DFT results

[r2SCAN+rVV10] α-In₂Se₃-type monolayer of AlInS₂Se with S-Al-Se-In-S stacking from the bottom, polar structure (tetrahedral metal below), homogeneous reversal with the lattice fixed, starting from tetrahedral metal below and octahedral above, s is the all-atom path length (remark: not checked against measurements): V(top vacuum) − V(bottom vacuum) at s = 4.7 Å = 1.56 V